First-principles data

La3Pd intermetallic (Cmcm), (110)-oriented surface, 7.3 Å thin film; DFT-PBEsol; mean density of states in a window of roughly ±0.4 eV centred on E_F 1.482 states/eV per atom